Formula & Symmetry & System & Functional & Remark & Result \\
\hline
NiMg & Pm-3m, no. 221 & - & GGA-PBEsol & doubtful & mean Fermi velocity 4.153 10⁵ m/s \\
AlP2 & P6/mmm, no. 191 & - & GGA-PBE & - & mean Fermi velocity 11.30 10⁵ m/s; Drude plasma energy (mean over directions) 10.57 eV; Drude plasma energy (in the basal plane) 11.60 eV; Drude plasma energy (along c) 8.110 eV; resistivity times mean free path, ρλ (mean over directions) 5.771 10⁻¹⁶ Ω m²; resistivity times mean free path, ρλ (in the basal plane) 4.950 10⁻¹⁶ Ω m² \\
TiS2 & P-3m1, no. 164 & - & LDA & - & mean Fermi velocity 3.562 10⁵ m/s \\
TlInNP & R3m, no. 160 & at p = 6 GPa & GGA-PBE & doubtful & mean Fermi velocity 4.038 10⁵ m/s \\
ordered MnS0.5Se0.5 & P-6m2, no. 187 & - & GGA-PBEsol & - & mean Fermi velocity 2.986 10⁵ m/s; largest spin moment on one atom 3.598 μB \\
L12 Pd3Au & Pm-3m & - & GGA-PBE & doubtful & mean Fermi velocity 2.461 10⁵ m/s \\
ZrTe & P-6m2 & +0.75% biaxial strain in the (0001) plane & LDA & - & mean Fermi velocity 2.855 10⁵ m/s; energy relative to the unstrained cell 1.141 meV/atom; mean in-plane stress, positive in tension 0.976 GPa \\
MoAg & Cmmm, no. 65 & uniaxial [001] strain of -1% & GGA-PBE & doubtful & mean Fermi velocity 5.088 10⁵ m/s \\
Mn2CoNi & P4/mmm, no. 123 & - & GGA-PBE & doubtful & mean Fermi velocity 2.676 10⁵ m/s \\
CoNiGeSi & P4mm, no. 99 & - & r²SCAN & - & mean Fermi velocity 3.583 10⁵ m/s \\
Sn2GeC & P-4m2, no. 115 & (001)-plane biaxial strain: +1% & GGA-PBEsol & - & mean Fermi velocity 3.645 10⁵ m/s; energy relative to the unstrained cell 1.302 meV/atom; mean in-plane stress, positive in tension 1.112 GPa \\
TaVP2 & Pmm2 & - & GGA-PBE & doubtful & mean Fermi velocity 2.669 10⁵ m/s \\